Simulation summary

We ran r²SCAN on PdNi<sub>2</sub>Al<sub>3</sub> (110) (space group P4/mmm) (film thickness 6.2 Å) and found that its work function is 4.8 eV.
When BaPt<sub>2</sub>CuGa<sub>4</sub> (10-10) (space group R-3m) (film thickness 4.9 Å) is calculated with r2SCAN-L, the work function is 3.8 eV.
We ran vdW-DF-cx on SrIr<sub>2</sub>CuGa<sub>4</sub> (11-20) (space group R-3m) (film thickness 4.2 Å) and found that its work function is 3.0 eV.
We ran PBEsol on a thin (110)-oriented layer of Ta<sub>2</sub>WCu (with a thickness of about 9 Å) and found that its work function is 4.9 eV.
When NiAu<sub>2</sub> (110) (space group I4/mmm) (film thickness 10.0 Å) is calculated with PBEsol, the work function is 5.3 eV.
We ran r²SCAN on CaScSe<sub>2</sub> (11-20) (space group R-3m) (film thickness 3.9 Å) and found that its work function is 2.6 eV.
When the (100) surface of Mg5Sb (space group Cmmm) (8.9 Å film) is calculated with LDA, the work function is 3.5 eV.
When ScInO (11-20) (space group R-3m) (film thickness 10.3 Å) is calculated with LDA, the work function is 3.3 eV.
We ran r²SCAN on Cu<sub>8</sub>Sn (001) (space group I4/mmm) (film thickness 3.7 Å) and found that its work function is 4.5 eV.
We ran HISS on Ba<sub>2</sub>Pt<sub>3</sub>Zn<sub>6</sub> (10-10) (space group P-62m) (film thickness 20.3 Å) and found that its work function is 2.8 eV.
We ran r²SCAN on the (001) surface of Ti3MoRh (space group Cmcm) (6.6 Å film) and found that its work function is 4.5 eV.
We ran HSEsol+SOC on LaTa<sub>2</sub>Ru<sub>3</sub> (110) (space group P4/mmm) (film thickness 8.9 Å) and found that its work function is 3.8 eV.
We ran r²SCAN on Sc<sub>3</sub>Pt<sub>2</sub>In (101) (space group P4/mmm) (film thickness 9.4 Å) and found that its work function is 3.8 eV.
We ran r²SCAN on ZrCoGe (100) (space group Pnma) (film thickness 13.0 Å) and found that its work function is 4.7 eV.
When ScTe (110) (space group P4/nmm) (film thickness 8.4 Å) is calculated with r²SCAN (remark: doubtful), the work function is 3.3 eV.
When WTi<sub>2</sub>VC<sub>4</sub> (11-20) (space group R3m) (film thickness 6.0 Å) is calculated with r²SCAN, the work function is 4.0 eV.
We ran vdW-DF3-opt1 on SrPtIn (001) (space group P2<sub>1</sub>3) (film thickness 7.0 Å) and found that its work function is 3.9 eV.
When the (100) surface of Ba3In2Ge2 (space group Immm) (4.5 Å film) is calculated with WC, the work function is 2.1 eV.
We ran r²SCAN on a thin (100)-oriented layer of CaIr<sub>2</sub>GaSi (~8 Å thick, indexed on the ordered crystal's axes, outermost Ca replaced by Sr) and found that its work function is 3.8 eV.
When a thin (110)-oriented layer of MgYPt<sub>2</sub> (thickness of about 7 Å, with substitution of the outermost Mg by Al) is calculated with BEEF-vdW (remark: doubtful), the work function is 3.9 eV.
When a thin (0001)-oriented layer of Ta<sub>2</sub>WCo<sub>9</sub> (~12 Å slab cut parallel to the {111} planes of the cubic parent structure) is calculated with LDA, the work function is 4.9 eV.
We ran r²SCAN on the (11-20) surface of Ni3Fe (space group R-3m) (4.9 Å film) and found that its work function is 4.3 eV.
We ran r²SCAN on W<sub>4</sub>Rh<sub>5</sub>Zn (110) (space group P4/mmm) (film thickness 5.8 Å) and found that its work function is 4.7 eV.
We ran TM on LaPdAuAg (11-20) (space group R3m) (film thickness 11.5 Å) and found that its work function is 3.8 eV.